DFT results

We ran r²SCAN+rVV10 on isopropoxodimethylaluminium adsorbed on bare cobalt(0001) (0.84 nm² periodic slab model) and found that its molecular ΔE_ads (negative for binding) is -1.88 eV.
When Zr-substituted ZnO (P63mc, Zn-site dopant fraction 6.25%, dopant concentration 2.6×10²¹ cm⁻³) (neutral dopants in a periodic supercell, undoped r2SCAN lattice parameters, without SOC) is calculated with HSE06 on r²SCAN geometries (remark: this method missed its lab check), the height of the Fermi level above the valence band top is 4.476 eV, the doping-induced increase in optical bandgap is 2.323 eV, the optical m* for n-type carriers is 0.661 m_e and the bare free-carrier plasmon energy is 3.32 eV.
When an O atom (bonded to 4 In at 2.08 to 2.54 Å) in amorphous-phase In2O3 (no defects, quench #3) is calculated with LAK on r²SCAN geometries (remark: such values missed their lab check; a learned potential made the glass), the ¹⁷O QCC (C_Q) is 3.13 MHz.
When the polar dissociation of an isolated HC3N molecule to C2H⁺ and CN⁻ by electron impact (parent molecule: cyanoacetylene) is calculated with PBE0-D3(BJ)//ωB97X-D3(BJ) (remark: not checked against measurements), the reaction threshold energy from thermochemistry at 0 K is 14.35 eV.
When wurtzite-structure Al0.75Sc0.25N with 4.17% of its cation sites occupied by La (fully relaxed, single Al34Sc12La2N48 SQS) is calculated with r²SCAN+rVV10, the c-axis longitudinal acoustic velocity with piezoelectric stiffening is 8.97 km s⁻¹.
We ran HSE06 on r²SCAN geometries on a Ga atom (bonded to 4 O; 4.00 Å from the defect) at an O vacancy (charge 0; the missing O was bonded to 2 Ga and 2 Zn; nearest metals Ga at 1.5 Å, Ga at 1.6 Å, Zn at 2.5 Å, Zn at 3.3 Å and Zn at 3.6 Å) in low-density amorphous InGaZnO4 (5.24 g/cm³) (remark: such values missed their lab check; a learned potential made the glass) and found that its ⁷¹Ga quadrupolar coupling constant C_Q is 22.4 MHz.
We ran r²SCAN-D4//ωB97X-D3(BJ) on the gas-phase ion-pair formation e⁻ + Co(tmeda) → Co⁻ + tmeda⁺ + e⁻ (tmeda: tetramethylethylenediamine) (remark: not checked against measurements; a ground state's spin is unsure) and found that its reaction threshold energy from thermochemistry at 0 K is 6.87 eV.
When an N atom (in C6H18N3Si; bonded to 2 C and Si) of reacted SiH(NMe2)3 (split into C6H18N3Si (on Ru) and H (on Ru)) on bare Ru(0001) (coverage 0.99 per nm²) is calculated with RPBE ΔSCF on r²SCAN+rVV10 geometries (remark: not checked against measurements; other products may be lower; the hole is probably overscreened in this small cell), the chemical shift ΔEb of the N 1s core level, vacuum-referenced by adding the adsorbate-free surface's work function, relative to N bound to 2 C and Si in an isolated HSi(NMe2)3 molecule is -0.39 eV.